{"compound": "full-Heusler MnRh2Sn(110) surface", "system": "8.8 Å thick layer", "method": "r2SCAN meta-GGA", "density of states within about 0.2 eV of the Fermi energy [states/eV per atom]": 0.475, "DOS spin polarization near E_F [%]": 7.82, "maximum atom-resolved spin moment [μB]": 4.169}
{"compound": "TaMoCo2", "space_group": "Pmmm", "system": "(110) surface, 6.5 Å film", "method": "r2SCAN meta-GGA", "density of states within about 0.2 eV of the Fermi energy [states/eV per atom]": 1.171}
{"compound": "LaCo2Ge2(101) surface", "space_group": "I4/mmm, No. 139", "system": "3.8 Å thick layer", "method": "r2SCAN meta-GGA", "density of states within about 0.2 eV of the Fermi energy [states/eV per atom]": 0.418}
{"compound": "GaBi", "system": "film, in (110) orientation,, ca. 11 Å thick", "method": "DFT (PBEsol)", "remark": "doubtful", "density of states within about 0.2 eV of the Fermi energy [states/eV per atom]": 0.054}
{"compound": "Hg2AsI(11-20) surface", "space_group": "R3m, No. 160", "system": "8.9 Å thick layer", "method": "AM05", "remark": "doubtful", "density of states within about 0.2 eV of the Fermi energy [states/eV per atom]": 0.456}
{"compound": "Ru2Rh(001) surface", "space_group": "C2/c, No. 15", "system": "4.2 Å thick layer", "method": "DFT (PBEsol)", "density of states within about 0.2 eV of the Fermi energy [states/eV per atom]": 1.365}
{"compound": "VSiC2(11-20) surface", "space_group": "R3m, No. 160", "system": "7.7 Å thick layer", "method": "DFT (PBEsol)", "density of states within about 0.2 eV of the Fermi energy [states/eV per atom]": 0.411}
{"compound": "TiFe", "system": "film, in (110) orientation,, approx. thickness 12 Å, Cr instead of the outermost Fe", "method": "DFT (PBEsol)", "density of states within about 0.2 eV of the Fermi energy [states/eV per atom]": 0.806}
{"compound": "NiAs-type PtBi(10-10) surface", "system": "3.8 Å thick layer", "method": "DFT (PBEsol)", "density of states within about 0.2 eV of the Fermi energy [states/eV per atom]": 0.874}
{"compound": "Si2CGe", "space_group": "P3m1", "system": "(11-20) surface, 5.2 Å film", "method": "DFT-LDA", "remark": "doubtful", "density of states within about 0.2 eV of the Fermi energy [states/eV per atom]": 0.145}
{"compound": "CoPt2Cu", "space_group": "Pmmm", "system": "(110) surface, 6.5 Å film", "method": "DFT (PBEsol)", "density of states within about 0.2 eV of the Fermi energy [states/eV per atom]": 1.065, "maximum atom-resolved spin moment [μB]": 2.050}
{"compound": "Na(0001) surface", "space_group": "P63/mmc, No. 194", "system": "6.2 Å thick layer", "method": "PBEsol+D3(BJ)", "density of states within about 0.2 eV of the Fermi energy [states/eV per atom]": 0.461}
{"compound": "NaCl-type LaAs(001) surface", "system": "9.3 Å thick layer", "method": "DFT (PBE)", "remark": "doubtful", "density of states within about 0.2 eV of the Fermi energy [states/eV per atom]": 0.051}
{"compound": "Si2GeSn", "space_group": "P3m1", "method": "DFT (PBE)", "remark": "doubtful", "density of states within about 0.2 eV of the Fermi energy [states/eV per atom]": 0.103}
{"compound": "TiAl", "system": "film, in (110) orientation,, ~8 Å thick ({100} of the parent cubic lattice), outermost Al replaced by Ga", "method": "r2SCAN meta-GGA", "density of states within about 0.2 eV of the Fermi energy [states/eV per atom]": 0.645, "DOS spin polarization near E_F [%]": -14.06, "maximum atom-resolved spin moment [μB]": 0.818}
{"compound": "InPb4Te5", "space_group": "I4/mmm", "method": "r2SCAN meta-GGA", "density of states within about 0.2 eV of the Fermi energy [states/eV per atom]": 0.143}
{"compound": "Ir", "system": "(001) film, about 10 Å thick, with Co for the outermost Ir", "method": "vdW-DF", "density of states within about 0.2 eV of the Fermi energy [states/eV per atom]": 1.330, "DOS spin polarization near E_F [%]": -44.26, "maximum atom-resolved spin moment [μB]": 1.799}
{"compound": "Pt4InSb", "space_group": "C2/m, No. 12", "method": "DFT (PBE)", "density of states within about 0.2 eV of the Fermi energy [states/eV per atom]": 0.393}
{"compound": "Cu", "system": "film, in (0001) orientation,, ca. 10 Å thick", "method": "DFT-LDA", "density of states within about 0.2 eV of the Fermi energy [states/eV per atom]": 0.355}
{"compound": "rutile VO2(001) surface", "space_group": "P42/mnm, No. 136", "system": "6.8 Å thick layer", "method": "DFT-LDA", "density of states within about 0.2 eV of the Fermi energy [states/eV per atom]": 0.651}
{"compound": "LiZn3(0001) surface", "space_group": "P63/mmc, No. 194", "system": "6.6 Å thick layer", "method": "DFT (PBEsol)", "density of states within about 0.2 eV of the Fermi energy [states/eV per atom]": 0.378}
{"compound": "Nb4C3", "space_group": "R-3m", "method": "DFT (PBE)", "density of states within about 0.2 eV of the Fermi energy [states/eV per atom]": 0.384}
{"compound": "Li2CrO3(010) surface", "space_group": "Cc, No. 9", "system": "12.7 Å thick layer", "method": "DFT (PBE)", "density of states within about 0.2 eV of the Fermi energy [states/eV per atom]": 0.357, "DOS spin polarization near E_F [%]": 100, "maximum atom-resolved spin moment [μB]": 2.047}
{"compound": "rutile WO2", "method": "DFT (PBE)", "density of states within about 0.2 eV of the Fermi energy [states/eV per atom]": 0.297}